Calculated properties

A C atom (bonded to 3 H and N; C-N 1.46 Å) of intact adsorbed Hf(NEtMe)4 on (2×2)-O/Ru(0001) (0.25 ML, hcp hollow) (adsorbate coverage of 0.57 per nm²) was studied in PBEsol ΔSCF on r2SCAN+rVV10 geometries (remark: not checked against measurements; the hole is probably overscreened in this small cell; a charge-transfer final state, so the main line may lie higher), where its core-level C 1s binding-energy shift (relative to C bonded to 3 H and N in gaseous Hf(NEtMe)4, a mean over 4 such atoms, after adding the adsorbate-free surface's work function) equals 0.79 eV.

A C atom (in C4H10Al; bonded to 2 H, C and Al; one of 2 alike) of reacted AlEt3 (split into C4H10AlCl (with Cl from the slab, with no bond to the surface) and C2H5 (on Si)) on Cl-terminated Si₀.₅Ge₀.₅(100)-(2×1) (one Cl per dimer atom) (adsorbate coverage of 0.82 per nm²) was studied in r2SCAN ΔSCF on r2SCAN+rVV10 geometries (remark: not checked against measurements; one random arrangement of the alloy; other products may be lower), where its ΔEB(C 1s) with C bonded to 2 H, C and Al in gas-phase AlEt3 as zero equals -1.01 eV, its initial-state contribution to the C 1s core-level shift relative to C bonded to 2 H, C and Al in gaseous AlEt3 equals 0.19 eV and its core-hole screening contribution to the C 1s BE shift, referenced to C bonded to 2 H, C and Al in gaseous Al(C2H5)3 equals -1.20 eV.

Within PBEsol ΔSCF on r2SCAN+rVV10 geometries, a C atom (in CH2; bonded to 2 H, and to F and Al of the surface) of reacted CH2 (turned into CH2F (with F from the slab, on Al)) on fluorinated α-Al₂O₃(0001) surface with 15.3 bridging F atoms per nm² (adsorbate coverage of 0.73 per nm²) (remark: not checked against measurements; other products may be lower) is found to have an EB(C 1s) − EB(C 1s of C bonded to 4 H in gas-phase CH₄) of 0.97 eV.

A C atom (bonded to H and 2 C) of intact adsorbed RuCp2 on bare (0001)-oriented β-Si₃N₄ surface (adsorbate coverage of 0.67 per nm²) was studied in HSE06 ΔSCF on r2SCAN+rVV10 geometries (remark: not checked against measurements; the surface is metastable, as it has a lower form; partly dissociated, with a bond stretched by over 18%; less sure, as electrons probably drifted into a level that the hole pulls down), where its core-level C 1s binding-energy shift (relative to C bonded to H, 2 C and Ru in gaseous RuCp2) equals -0.01 eV.

Within PBEsol ΔSCF on r2SCAN+rVV10 geometries, a C atom (in C12H14Hf; bonded to H, 2 C and Hf; one of 8 alike) of the adsorbed product of the step O-H* + O-Hf(MeCp)2(OMe)* → (O)2Hf(MeCp)2* + MeOH (earlier: Hf(MeCp)2Me(OMe) binds at O-H and loses Me as CH4) on hydroxylated monoclinic HfO₂ (1̄11) facet with 2.3 terminal OH and 2.3 μ-OH groups per nm² (adsorbate coverage of 0.76 per nm²) (remark: not checked against measurements; the product may have lower forms) is found to have a core-level C 1s binding-energy shift (relative to C bonded to H, 2 C and Hf in gaseous Hf(MeCp)2Me(OMe), a mean over 4 such atoms) of -0.18 eV.

A C atom (in C3H8O3V; bonded to 3 H and C; one of 2 alike) of the adsorbed product of the step O-VO(OiPr)2* + H2O → O-VO(OH)(OiPr)* + iPrOH (earlier: VO(OiPr)3 binds at O-H and loses OiPr as iPrOH) on hydroxylated α-cristobalite SiO₂(101) (single silanols, 4.9 OH/nm²) (adsorbate coverage of 0.61 per nm²) was studied in HSE06 ΔSCF on r2SCAN+rVV10 geometries (remark: not checked against measurements; the product may have lower forms), where its core-level C 1s binding-energy shift (relative to C bonded to 3 H and C in gaseous VO(OiPr)3) equals -0.21 eV.

Within RPBE ΔSCF on r2SCAN+rVV10 geometries, a C atom (bonded to H and 2 C, and to 3 W of the surface) of intact adsorbed Mo(C6H6)2 on bare W(110) (coverage 0.88 per nm²) (remark: not checked against measurements; partly dissociated, with a bond stretched by over 18%) is found to have a core-level C 1s binding-energy shift (relative to C bonded to H, 2 C and Mo in gaseous Mo(C6H6)2, after adding the adsorbate-free surface's work function) of -0.28 eV.

A C atom (in C5H16NSi2; bonded to 3 H and Si; one of 5 alike) of reacted SiMe3(NHSiMe3) (split into C5H16NSi2 (on Pt) and CH3 (on Pt)) on adsorbate-free Pt (111) facet (adsorbate coverage of 0.94 per nm²) was studied in PBEsol ΔSCF on r2SCAN+rVV10 geometries (remark: not checked against measurements; other products may be lower), where its core-level C 1s binding-energy shift (relative to C bonded to 3 H and Si in gaseous SiMe3(NHSiMe3), after adding the adsorbate-free surface's work function) equals -0.20 eV.

A C atom (bonded to 3 H and C) of intact adsorbed HNEtMe on bare Ir(111) (coverage 0.98 per nm²) was studied in RPBE ΔSCF on r2SCAN+rVV10 geometries (remark: not checked against measurements), where its core-level C 1s binding-energy shift (relative to C bonded to 3 H and C in gaseous HNEtMe, after adding the adsorbate-free surface's work function) equals -0.71 eV.

Within PBEsol ΔSCF on r2SCAN+rVV10 geometries, a C atom (bonded to 2 F and C) of intact adsorbed hexafluorobutadiene on bare MgO(100) (coverage 0.71 per nm²) (remark: not checked against measurements; at best metastable, as a reacted form is lower; less sure, as electrons probably drifted into a level that the hole pulls down) is found to have a C 1s CLS vs. the C site with 2 F and one C as bonded neighbors in gas-phase C₄F₆ of -2.07 eV.

A C atom (bonded to 3 H and Al) of intact adsorbed AlMe3 on AlN(0001) surface with three F atoms per four surface Al atoms (adsorbate coverage of 1.00 per nm²) was studied in r2SCAN ΔSCF on r2SCAN+rVV10 geometries (remark: not checked against measurements; the slab has an unscreened polarization field; a bond of the surface opens), where its C 1s binding energy shift relative to C bonded to 3 H and Al in gas-phase trimethylaluminum equals -0.26 eV, its ΔBE_initial(C 1s) vs. C bonded to 3 H and Al in AlMe3(g) equals 0.57 eV and its ΔEFS(C 1s) vs. C(3 H, Al) in AlMe3(g) equals -0.83 eV.

Within PBEsol ΔSCF on r2SCAN+rVV10 geometries, a C atom (bonded to O and Co; one of 5 alike) of intact adsorbed dicobalt hexacarbonyl tert-butylacetylene on bare Ge(100), with buckled dimers (p(2×2)) (coverage 0.78 per nm²) (remark: not checked against measurements; partly dissociated, with a bond stretched by over 18%; less sure, as electrons probably drifted into a level that the hole pulls down) is found to have a core-level C 1s binding-energy shift (relative to C bonded to O and Co in gaseous CCTBA, a mean over 6 such atoms) of -1.32 eV.